Crystal, Space group, System, Theory, Remark, ΔEf [eV]
Pb₂AsI, No. 160, "neutral Asᵢ, 28-atom supercell, elemental reference states", HSE, doubtful: it includes the strain energy of another functional's geometry, 1.43
Mg₃Y₃AuAgCu, No. 143, "neutral Ag_{Mg}, 27-atom supercell, elemental reference states", r2SCAN+D3(BJ), -, 0.03